Calculated properties

Calculations on an isolated pair of neutral Te and Tl atoms (lowest electronic state found, spin-unrestricted) with scalar-relativistic Hartree-Fock (remark: unlike r2SCAN's) yield a net number of unpaired spins at a separation of 0.9 Å of 3.
Calculations on an isolated neutral Ge–Pd atom pair (lowest-lying state found, unrestricted orbitals) with scalar-relativistic r²SCAN yield a net number of unpaired spins at a separation of 0.3 Å of 2, a net number of unpaired spins at a separation of 0.35 Å of 0.00, a net number of unpaired spins at a separation of 0.4 Å of 0.00, a net number of unpaired spins at a separation of 0.45 Å of 0.00, a net number of unpaired spins at a separation of 0.5 Å of 2 and a net number of unpaired spins at a separation of 0.6 Å of 2.
Calculations on an isolated neutral Ar–Ag atom pair (lowest-lying state found, unrestricted orbitals) with scalar-relativistic r²SCAN yield a net number of unpaired spins at a separation of 2 Å of 1, a net number of unpaired spins at a separation of 2.2 Å of 1, a net number of unpaired spins at a separation of 2.4 Å of 1, a net number of unpaired spins at a separation of 2.6 Å of 1, a net number of unpaired spins at a separation of 2.8 Å of 1 and a net number of unpaired spins at a separation of 3 Å of 1.
Calculations on a system of two uncharged Re atoms in free space (lowest-lying state found, unrestricted orbitals) with scalar-relativistic r²SCAN yield a net number of unpaired spins at a separation of 0.45 Å of 2, a net number of unpaired spins at a separation of 0.5 Å of 0.00, a net number of unpaired spins at a separation of 0.6 Å of 2, a net number of unpaired spins at a separation of 0.7 Å of 4, a net number of unpaired spins at a separation of 0.8 Å of 4 and a net number of unpaired spins at a separation of 1.2 Å of 2.
With scalar-relativistic r²SCAN, we obtain for an isolated neutral Pd–Ta atom pair (lowest-lying state found, unrestricted orbitals) (remark: spin-contaminated, so the true ground state's may differ) a net number of unpaired spins at a separation of 0.8 Å of 3.
Calculations on an isolated neutral Be–Mo atom pair (lowest-lying state found, unrestricted orbitals) with scalar-relativistic MP2 (remark: unlike r2SCAN's) yield a net number of unpaired spins at a separation of 1.8 Å of 6.
With scalar-relativistic r²SCAN, we obtain for an isolated pair of neutral Cs atoms (lowest electronic state found, spin-unrestricted) a net number of unpaired spins at a separation of 0.8 Å of 6, a net number of unpaired spins at a separation of 0.9 Å of 4, a net number of unpaired spins at a separation of 1 Å of 2, a net number of unpaired spins at a separation of 1.1 Å of 0.00, a net number of unpaired spins at a separation of 1.2 Å of 0.00 and a net number of unpaired spins at a separation of 1.3 Å of 0.00.
With scalar-relativistic r²SCAN, we obtain for an isolated neutral Na–Au atom pair (lowest-lying state found, unrestricted orbitals) (remark: spin-contaminated, so the true ground state's may differ) a net number of unpaired spins at a separation of 1.2 Å of 0.00 and a net number of unpaired spins at a separation of 1.3 Å of 0.00.
With scalar-relativistic r²SCAN, we obtain for an isolated neutral Cr–I atom pair (lowest-lying state found, unrestricted orbitals) a net number of unpaired spins at a separation of 0.3 Å of 1, a net number of unpaired spins at a separation of 0.45 Å of 3, a net number of unpaired spins at a separation of 0.5 Å of 3, a net number of unpaired spins at a separation of 0.6 Å of 3, a net number of unpaired spins at a separation of 0.7 Å of 3 and a net number of unpaired spins at a separation of 0.8 Å of 1.
Calculations on an isolated neutral Cd–Xe atom pair (lowest-lying state found, unrestricted orbitals) with scalar-relativistic r²SCAN yield a net number of unpaired spins at a separation of 0.9 Å of 0.00, a net number of unpaired spins at a separation of 1 Å of 0.00, a net number of unpaired spins at a separation of 1.1 Å of 0.00, a net number of unpaired spins at a separation of 1.2 Å of 0.00, a net number of unpaired spins at a separation of 1.3 Å of 0.00 and a net number of unpaired spins at a separation of 1.4 Å of 0.00.
Calculations on an isolated neutral P–Lu atom pair (lowest-lying state found, unrestricted orbitals) with scalar-relativistic r²SCAN (remark: spin-contaminated, so the true ground state's may differ) yield a net number of unpaired spins at a separation of 1.4 Å of 0.00, a net number of unpaired spins at a separation of 1.5 Å of 0.00 and a net number of unpaired spins at a separation of 1.6 Å of 0.00.
With scalar-relativistic r²SCAN, we obtain for an isolated neutral Be–Ca atom pair (lowest-lying state found, unrestricted orbitals) a net number of unpaired spins at a separation of 0.3 Å of 2, a net number of unpaired spins at a separation of 0.35 Å of 0.00, a net number of unpaired spins at a separation of 0.4 Å of 0.00, a net number of unpaired spins at a separation of 0.45 Å of 2, a net number of unpaired spins at a separation of 0.5 Å of 2 and a net number of unpaired spins at a separation of 0.6 Å of 2.
Calculations on an isolated neutral Ti–Ba atom pair (lowest-lying state found, unrestricted orbitals) with scalar-relativistic r²SCAN yield a net number of unpaired spins at a separation of 0.3 Å of 0.00, a net number of unpaired spins at a separation of 0.35 Å of 2, a net number of unpaired spins at a separation of 0.4 Å of 2, a net number of unpaired spins at a separation of 0.5 Å of 2, a net number of unpaired spins at a separation of 0.6 Å of 2 and a net number of unpaired spins at a separation of 0.7 Å of 0.00.
With scalar-relativistic MP2, we obtain for an isolated neutral Tc–Rh atom pair (lowest-lying state found, unrestricted orbitals) (remark: unlike r2SCAN's) a net number of unpaired spins at a separation of 0.7 Å of 6, a net number of unpaired spins at a separation of 1.3 Å of 0.00, a net number of unpaired spins at a separation of 1.8 Å of 0.00 and a net number of unpaired spins at a separation of 2 Å of 0.00.
Calculations on an isolated neutral Co–Cu atom pair (lowest-lying state found, unrestricted orbitals) with scalar-relativistic MP2 (remark: less sure, as one determinant describes the pair poorly; unlike r2SCAN's) yield a net number of unpaired spins at a separation of 1 Å of 4.
Calculations on an isolated neutral Mg–K atom pair (lowest-lying state found, unrestricted orbitals) with scalar-relativistic r²SCAN yield a net number of unpaired spins at a separation of 0.9 Å of 1, a net number of unpaired spins at a separation of 1 Å of 1, a net number of unpaired spins at a separation of 1.1 Å of 1, a net number of unpaired spins at a separation of 1.2 Å of 1, a net number of unpaired spins at a separation of 1.3 Å of 1 and a net number of unpaired spins at a separation of 1.4 Å of 1.
With scalar-relativistic r²SCAN, we obtain for a system of two uncharged Hg atoms in free space (lowest-lying state found, unrestricted orbitals) a net number of unpaired spins at a separation of 1.8 Å of 0.00, a net number of unpaired spins at a separation of 2 Å of 0.00, a net number of unpaired spins at a separation of 2.2 Å of 0.00, a net number of unpaired spins at a separation of 2.4 Å of 0.00, a net number of unpaired spins at a separation of 2.6 Å of 0.00 and a net number of unpaired spins at a separation of 2.8 Å of 0.00.
Calculations on an isolated neutral V–Cd atom pair (lowest-lying state found, unrestricted orbitals) with scalar-relativistic r²SCAN yield a net number of unpaired spins at a separation of 0.3 Å of 1, a net number of unpaired spins at a separation of 0.35 Å of 3, a net number of unpaired spins at a separation of 0.4 Å of 3, a net number of unpaired spins at a separation of 0.45 Å of 3, a net number of unpaired spins at a separation of 0.5 Å of 3 and a net number of unpaired spins at a separation of 0.6 Å of 1.
With scalar-relativistic Hartree-Fock, we obtain for an isolated neutral K–Sn atom pair (lowest-lying state found, unrestricted orbitals) (remark: unlike r2SCAN's) a net number of unpaired spins at a separation of 0.45 Å of 3, a net number of unpaired spins at a separation of 0.9 Å of 1 and a net number of unpaired spins at a separation of 2 Å of 3.
Calculations on an isolated neutral K–Bi atom pair (lowest-lying state found, unrestricted orbitals) with scalar-relativistic r²SCAN yield a net number of unpaired spins at a separation of 0.7 Å of 4, a net number of unpaired spins at a separation of 0.8 Å of 4, a net number of unpaired spins at a separation of 0.9 Å of 2, a net number of unpaired spins at a separation of 1 Å of 0.00, a net number of unpaired spins at a separation of 1.1 Å of 0.00 and a net number of unpaired spins at a separation of 1.2 Å of 0.00.
With scalar-relativistic r²SCAN, we obtain for an isolated pair of neutral He and Ag atoms (lowest electronic state found, spin-unrestricted) a net number of unpaired spins at a separation of 0.3 Å of 1, a net number of unpaired spins at a separation of 0.35 Å of 1, a net number of unpaired spins at a separation of 0.4 Å of 1, a net number of unpaired spins at a separation of 0.45 Å of 1, a net number of unpaired spins at a separation of 0.5 Å of 1 and a net number of unpaired spins at a separation of 0.6 Å of 1.
With scalar-relativistic Hartree-Fock, we obtain for an isolated neutral Cu–Tc atom pair (lowest-lying state found, unrestricted orbitals) (remark: unlike r2SCAN's) a net number of unpaired spins at a separation of 0.4 Å of 2, a net number of unpaired spins at a separation of 0.45 Å of 2, a net number of unpaired spins at a separation of 1.3 Å of 4, a net number of unpaired spins at a separation of 1.4 Å of 4, a net number of unpaired spins at a separation of 1.5 Å of 6 and a net number of unpaired spins at a separation of 1.6 Å of 6.
Calculations on an isolated neutral Ti–Ge atom pair (lowest-lying state found, unrestricted orbitals) with scalar-relativistic Hartree-Fock (remark: unlike r2SCAN's) yield a net number of unpaired spins at a separation of 0.3 Å of 2, a net number of unpaired spins at a separation of 0.35 Å of 2, a net number of unpaired spins at a separation of 1.8 Å of 4, a net number of unpaired spins at a separation of 2 Å of 0.00 and a net number of unpaired spins at a separation of 2.2 Å of 0.00.
With scalar-relativistic r²SCAN, we obtain for an isolated neutral Fe–Ba atom pair (lowest-lying state found, unrestricted orbitals) (remark: spin-contaminated, so the true ground state's may differ) a net number of unpaired spins at a separation of 0.4 Å of 0.00, a net number of unpaired spins at a separation of 0.5 Å of 0.00 and a net number of unpaired spins at a separation of 2.2 Å of 2.
Calculations on an isolated neutral Mn–Au atom pair (lowest-lying state found, unrestricted orbitals) with scalar-relativistic Hartree-Fock (remark: unlike r2SCAN's) yield a net number of unpaired spins at a separation of 0.4 Å of 2, a net number of unpaired spins at a separation of 0.45 Å of 2, a net number of unpaired spins at a separation of 1.3 Å of 6, a net number of unpaired spins at a separation of 1.4 Å of 6 and a net number of unpaired spins at a separation of 1.5 Å of 6.
With scalar-relativistic MP2, we obtain for an isolated neutral Na–La atom pair (lowest-lying state found, unrestricted orbitals) (remark: unlike r2SCAN's) a net number of unpaired spins at a separation of 0.8 Å of 2 and a net number of unpaired spins at a separation of 1.1 Å of 2.
With scalar-relativistic r²SCAN, we obtain for an isolated neutral Ne–Ru atom pair (lowest-lying state found, unrestricted orbitals) (remark: spin-contaminated, so the true ground state's may differ) a net number of unpaired spins at a separation of 0.5 Å of 2.
With scalar-relativistic r²SCAN, we obtain for an isolated pair of neutral As and Bi atoms (lowest electronic state found, spin-unrestricted) a net number of unpaired spins at a separation of 0.9 Å of 0.00, a net number of unpaired spins at a separation of 1 Å of 0.00, a net number of unpaired spins at a separation of 1.1 Å of 0.00, a net number of unpaired spins at a separation of 1.2 Å of 0.00, a net number of unpaired spins at a separation of 1.3 Å of 0.00 and a net number of unpaired spins at a separation of 1.4 Å of 0.00.
With scalar-relativistic Hartree-Fock, we obtain for an isolated neutral Te–Re atom pair (lowest-lying state found, unrestricted orbitals) (remark: unlike r2SCAN's) a net number of unpaired spins at a separation of 1.6 Å of 5 and a net number of unpaired spins at a separation of 1.8 Å of 5.
Calculations on an isolated neutral F–Nb atom pair (lowest-lying state found, unrestricted orbitals) with scalar-relativistic LDA (remark: unlike r2SCAN's) yield a net number of unpaired spins at a separation of 0.7 Å of 0.00, a net number of unpaired spins at a separation of 1.1 Å of 2, a net number of unpaired spins at a separation of 1.2 Å of 2, a net number of unpaired spins at a separation of 1.5 Å of 2 and a net number of unpaired spins at a separation of 1.6 Å of 2.
With scalar-relativistic Hartree-Fock, we obtain for an isolated neutral Mo–Pb atom pair (lowest-lying state found, unrestricted orbitals) (remark: unlike r2SCAN's) a net number of unpaired spins at a separation of 1.5 Å of 4 and a net number of unpaired spins at a separation of 2.6 Å of 8.
With scalar-relativistic ωB97M-V, we obtain for an isolated neutral He–Pt atom pair (lowest-lying state found, unrestricted orbitals) (remark: unlike r2SCAN's) a net number of unpaired spins at a separation of 1.8 Å of 0.00.